Calculated properties

- tetragonal VPt₈ (I4/mmm, #139): r2SCAN meta-GGA shear modulus 89 GPa, Young's modulus 239 GPa
- monoclinic SbSe₂ (C2/m, #12): r2SCAN+rVV10 shear modulus 17 GPa, Young's modulus 42 GPa
- V4SiSb2 (I4/mcm): r2SCAN meta-GGA shear modulus 78 GPa, Young's modulus 181 GPa
- monoclinic SbAs₃ (Cm, #8): r2SCAN+rVV10 shear modulus 17 GPa, Young's modulus 43 GPa
- orthorhombic CdSiN₂ (Pna2₁, #33): r2SCAN meta-GGA shear modulus 97 GPa, Young's modulus 248 GPa
- GaAl3Te6 (P1): r2SCAN+rVV10 shear modulus 20 GPa, Young's modulus 48 GPa
- orthorhombic nickel chromate (NiCrO₄) (Cmcm, #63): r2SCAN meta-GGA shear modulus 57 GPa, Young's modulus 140 GPa
- triclinic Sb₂O(SO₄)(TeO₃) (P1̄, #2): r2SCAN meta-GGA shear modulus 19 GPa, Young's modulus 48 GPa
- cubic Gd₃GaO (Pm3̄m, #221): r2SCAN meta-GGA shear modulus 48 GPa, Young's modulus 121 GPa
- triclinic Ni₈CrGe₇Te₈O₄₈ (P1, #1): r2SCAN+U shear modulus 85 GPa, Young's modulus 216 GPa
- tetragonal OsIr₂ (I4/mmm, #139): r2SCAN+rVV10 shear modulus 263 GPa, Young's modulus 648 GPa
- NiPSe (Pbcn): r2SCAN meta-GGA shear modulus 39 GPa, Young's modulus 94 GPa
- LaHfTaO6 (Pna21): r2SCAN+rVV10 shear modulus 86 GPa, Young's modulus 221 GPa
- tetragonal Hf₂TiTe₂ (I4/mmm, #139): r2SCAN+D4 shear modulus 32 GPa, Young's modulus 78 GPa
- hexagonal Fe₃GaB₂ (P6/mmm, #191): r2SCAN meta-GGA shear modulus 49 GPa, Young's modulus 131 GPa
- cubic FeIrSn (F4̄3m, #216): r2SCAN meta-GGA shear modulus 43 GPa, Young's modulus 117 GPa
- hexagonal Sc₂Os₃Al (P6₃/mmc, #194): r2SCAN meta-GGA shear modulus 55 GPa, Young's modulus 152 GPa
- monoclinic Li₉Ti₂₀N₃₀ (C2, #5): r2SCAN meta-GGA shear modulus 137 GPa, Young's modulus 332 GPa
- monoclinic Mn₅O₈ (C2/m, #12): r2SCAN+U shear modulus 60 GPa, Young's modulus 161 GPa
- orthorhombic zinc silicon nitride: r2SCAN meta-GGA shear modulus 127 GPa, Young's modulus 318 GPa
- orthorhombic Mg₂₂SnTe₂₄ (Amm2, #38): r2SCAN meta-GGA shear modulus 13 GPa, Young's modulus 35 GPa
- tetragonal LuScTi₄Ni₈Pd₁₀ (P4mm, #99): r2SCAN meta-GGA shear modulus 85 GPa, Young's modulus 221 GPa
- triclinic CaSi₂O₅: r2SCAN meta-GGA shear modulus 83 GPa, Young's modulus 208 GPa
- Co3Al2O6 (C2/m): r2SCAN+U shear modulus 93 GPa, Young's modulus 235 GPa